First-principles data

MgZn2S3 (Pmn21) was studied in DFT-PBEsol, where its energy of formation equals -1.02 eV/atom. NaK3S2 (P-4m2) was studied in MACE-MPA-0 (machine-learned potential), where its lowest optical phonon at the zone centre (negative if imaginary) equals 62.12 cm⁻¹. In4N2PAs (P3m1) was studied in rev-vdW-DF2, where its density of states within about 0.2 eV of the Fermi level equals 0.110 states/eV per atom. Within optPBE-vdW, Al5N3P2 (R-3m) is found to have a volume of 11.2 Å³/atom. SrScAgS3 (Cmcm) was studied in DFT-r2SCAN, where its density equals 4.335 g/cm³, its mean distance to the nearest neighbour equals 2.573 Å, its lattice constant a equals 3.935 Å, its lattice constant b equals 13.13 Å, its lattice constant c equals 9.983 Å and its mean distance from the S site to its first shell of neighbours equals 2.658 Å. Within HLE17, CdAlBiTe (R3m) is found to have a calculated smallest direct gap of 0.215 eV. CaPd2Sn (P4/mmm) was studied in DFT-PBEsol, where its phonon-limited resistivity at 300 K equals 16.7 μΩ cm. Within DFT-r2SCAN, hexagonal VB2 is found to have a density of states within about 0.4 eV of the Fermi level of 0.372 states/eV per atom, a Drude plasma energy (mean over directions) of 6.154 eV, a Drude plasma energy (in the basal plane) of 5.792 eV, a Drude plasma energy (along c) of 6.819 eV, a resistivity times mean free path, ρλ (mean over directions) of 7.231 10⁻¹⁶ Ω m² and a resistivity times mean free path, ρλ (in the basal plane) of 7.932 10⁻¹⁶ Ω m².